crystal; system; functional; remark; reaction energy to the fully separated products, referenced to the separated reactants [eV]; energy cost of desorbing the volatile by-product [eV]
amorphous HfO2 with 6.7 OH per nm²; reaction O-H* + CoCp2 → O-Co(C5H5)* + CpH (CoCp2 = bis(cyclopentadienyl)cobalt), 1.19 nm² cell; HSE06-D3(BJ)//r2SCAN+rVV10; "not checked against measurements; its electronic state is in doubt; one patch of a glass that a learned potential made"; -0.48; -0.06